Simulation summary

NiKIO$_{6}$ [P312] by r2SCAN+U -> lattice thermal conductivity along a at 300 K by the Boltzmann equation in r2SCAN+U 12.90 W/(m K), lattice thermal conductivity along b at 300 K by the Boltzmann equation in r2SCAN+U 12.90 W/(m K), lattice thermal conductivity along c at 300 K by the Boltzmann equation in r2SCAN+U 1.57 W/(m K), lattice thermal conductivity in its best direction at 300 K by the Boltzmann equation in r2SCAN+U 12.90 W/(m K), free path beyond which half of the heat is carried at 300 K by the Boltzmann equation in r2SCAN+U 26.0 nm, mean lattice thermal conductivity with one isotope of each element at 300 K by the Boltzmann equation in r2SCAN+U 9.24 W/(m K)
Cu$_{5}$As [Cmmm] by r2SCAN+rVV10 -> formation energy 0.02 eV per atom
Bi$_{2}$Mg$_{2}$La [P$\bar{3}$m1] by optB86b-vdW -> volume 30.7 Å³ per atom
ReNiBa$_{2}$O$_{6}$ [Fm$\bar{3}$m] by r²SCAN -> formation energy -2.31 eV per atom
Co$_{2}$Sc$_{5}$ [C2/c] by r²SCAN -> density 4.14 g/cm³, energy above competing phases 38 meV/atom, cohesive energy 4.36 eV/atom, states at Fermi level 1.12 per eV per atom
K3BrCl2 [P-3m1] by optB86b-vdW -> formation energy -2.05 eV per atom
alpha-SrSiO$_{3}$, element: O, hole: whole by r2SCAN, with a whole hole -> first inflection of the O K edge with a whole hole 533.9 eV, first peak of the O K edge with a whole hole 534.4 eV, cross-section at the first peak of the O K edge with a whole hole 0.817 Mb, tallest peak of the O K edge with a whole hole 538.9 eV
ZnHf$_{4}$N$_{2}$ [Cmcm] by phonons alone in r2SCAN, at 300 K -> mean free path of electrons at 300 K in r2SCAN 8.1 nm